Simulation summary

## Ba2SnOS3 [P21/m]
HSE06 results
theoretical band gap: 3.59 eV

## PtTl2F6 [P-3m1]
PBE results
density: 7.34 g/cm³
energy above competing phases: -109 meV/atom
cohesive energy: 3.51 eV/atom

## YbBrF [P4/nmm]
PBE results
density: 6.51 g/cm³
energy above competing phases: -10 meV/atom
cohesive energy: 4.21 eV/atom

## Be3TiP [P4/nmm]
the learned potential PET-MAD, at its own relaxed structure and not DFT's results
volume in a learned potential, at its own relaxed structure: 10.47 Å³ per atom
formation energy in a learned potential, at its own relaxed structures: -0.405 eV per atom
energy above rivals in a learned potential, at its own relaxed structures: 136 meV per atom

## PtNaKS2 [Cmc21], start: r²SCAN
G0W0 from r²SCAN results
least direct gap by G0W0 from r2SCAN: 3.40 eV
excess of the least direct gap over the band gap by G0W0 from r2SCAN: 0.53 eV

## Sn2Co4TaY [I41/amd]
r²SCAN results
net magnetic moment: 0.50 μB/atom

## TiZn2Ca2N4 [R-3m]
HSE06 results
theoretical least direct gap: 2.03 eV

## AgCsTe [Cmcm]
r²SCAN results
density: 4.74 g/cm³
energy above competing phases: 28 meV/atom
cohesive energy: 2.67 eV/atom

## LuOI [P4/nmm]
HSE06 results
theoretical least direct gap: 4.60 eV

## ThRhSn [Pnma]
r²SCAN results
volume: 22.8 Å³/atom

## BiB3O6 [C2]
r²SCAN+rVV10 results
shear modulus: 38 GPa
Young's modulus: 93 GPa

## K2O3(ClO4) [Cmcm]
r²SCAN results
remark: the magnetic order is undecided
largest atomic moment: 0.31 μB
magnetisation: 0.08 T
lead of parallel spins over the best other order: 0.0 meV per magnetic atom

## Ni2Pb2F15 [P1]
r²SCAN results
net magnetic moment: 0.00 μB/atom

## FeOF [C2]
r²SCAN+U results
largest atomic moment: 3.98 μB
magnetisation: 0.00 T
lead of parallel spins over the best other order: -192 meV per magnetic atom
observed: FeOF (tetragonal, P42/mnm): ordered moment 4.8 μB (for Fe, neutron diffraction)

## WSc2O5 [C2/c]
r²SCAN+U results
formation energy: -3.16 eV/atom

## Ca3B2O4F4 [C2]
r²SCAN+rVV10 results
formation energy: -3.46 eV/atom

## BeMgC4 [P42/nnm]
r²SCAN results
net magnetic moment: 0.00 μB/atom

## MnNi4O5 [I4/m]
r²SCAN+U fit to orders results
magnon bandwidth by the fit to orders: 130 meV
Curie-Weiss temperature by the fit to orders: -220 K
magnon speed by the fit to orders: 22.8 km/s
mean-field Néel temperature by the fit to orders: 450 K

## NaSi2O5H [P1]
r²SCAN results
formation energy: -2.49 eV/atom

## Cr2HoB6 [Immm]
PBE results
bulk modulus: 237 GPa

## Be5P4N10 [P-4]
PBE results
bulk modulus: 208 GPa

## V8O7F2 [P-3m1], element: V
r²SCAN+U+V results
mean U by linear response in r2SCAN: 5.80 eV
mean V to the ligands by linear response in r2SCAN: 0.72 eV

## Co2LiGe [Fm-3m], double counting: fixed, kelvin: 600
PBEsol+DMFT at 600 K with a fixed double counting results
magnetic ions' share of the states at the poorer edge of the gap by DMFT, taken as 0 if there is no gap or a wide band sets it: 0.0 %

## ScCuS2 [I-42d]
r²SCANh results
net magnetic moment: 0.00 μB/atom